First-principles data

According to HSE06, a Si vacancy near the SiO2/Si0.75Ge0.25(001) interface (Si0.75Ge0.25 strained to Si) (d = 2.0 Å from interface 2 into Si0.75Ge0.25, NN: 4 Si) (remark: one site in one model; one charge is only metastable; a nearby site is lower; a lower state of another sort isn't counted; includes a wider rearrangement of the stack; the carrier is trapped on other atoms nearby; not converged with the cell's size; this method missed its lab check) has a ΔQ = (Σ mi ΔR_i²)^½ between charge states +2 and +1 of 2.0 amu^½ Å.
According to ωB97M-V//ωB97X-D3(BJ), the gas-phase dissociation RhCp(CO)(CNMe)⁺ → Rh(CO)(CNMe)⁺ + Cp (CNMe: methyl isocyanide) (remark: not checked against measurements; a ground state's spin is unsure) has a D(0 K) of 3.80 eV.
At the HSE06 level, the point defect Si_Al in ordered Ga0.125Al0.875N [#8] (chemically ordered alloy, 4b site, 4 N neighbors, mean bond length 1.89 Å) (remark: a further charge may be stable; this method missed its lab check) shows a q_max (stable charge states) of 1 e and a lowest thermodynamically stable charge state of 0.00 e.
At the HSE06//r2SCAN+rVV10 level, hydroxylated α-Al2O3(0001) (15.3 nm⁻² bridging OH) with 0.7 nm⁻² of the OH exchanged for F (1.37 nm² slab cell) shows a valence band maximum of the slab's upper half relative to vacuum of -6.65 eV and a LUMO level of the upper half of the slab relative to vacuum of -0.64 eV.
According to ωB97X-D3(BJ), gaseous Si(OMe)3(StBu) (name: (tert-butanethiolato)trimethoxysilane) has a Si–O distance (center to ligand) of 1.631 angstrom, a distance between Si and S of 2.106 angstrom, a smallest ∠(O–Si–O) of 107 °, a ∠(O–Si–O)_max of 113 °, a smallest O–Si–S bond angle of 106 ° and a maximum O-Si-S angle of 115 °.
According to PBEsol, Mo guest atoms at the symmetric (20-21)[1-210] tilt boundary of hcp Ru (1.39 at/nm² of solute) (remark: the same calculation in r2SCAN missed its lab check) has an E_seg at the most stable site (reference: most stable site in bulk Ru, negative = bound) of -0.22 eV.
At the ωB97M-V//ωB97X-D3(BJ) level, the gas-phase dissociative ionization e⁻ + SnH2(NH2) → SnH2 + NH2⁺ + 2 e⁻ (remark: not checked against measurements) shows a thermodynamic energy threshold E_thr at 0 K of 13.19 eV.
At the PBEsol level, the band of the torsion of OH bonded to Hf (one mode per cell) at the reacting site before the step Hf-O-H* + HfCl4 → Hf-O-HfCl3* + HCl (earlier: HfCl4 binds at O-H and loses Cl as HCl, then H2O replaces the grafted group's Cl with OH, releasing HCl (three times)) on α-cristobalite SiO2(101) with 4.9 single silanols per nm² (1.6 nm² cell) (remark: such values missed their lab check in r2SCAN+rVV10; less sure, as it couples to atoms that were held) shows a harm. freq. of 419 cm-1.